Calculated properties

With LAK with a full core hole on r²SCAN geometries, we obtain for an O atom (neighbours Zn at 1.89 Å (which has 4 O), Zn at 1.94 Å (4 O), Zn at 2.12 Å (5 O), In at 2.14 Å (5 O)) in amorphous InGaZnO₄ quenched at 270 K/ps (quenched structure 4, no defects, broadening of 1 eV, energy axis shifted so the ZnO peak matches experiment) (remark: not checked against measurements; a learned potential made the glass) a cross section at the 1st of 2 maxima in the O K-edge NEXAFS spectrum of 0.71 Mb and a cross section at the 2nd of 2 maxima in the O K-edge NEXAFS of 0.91 Mb.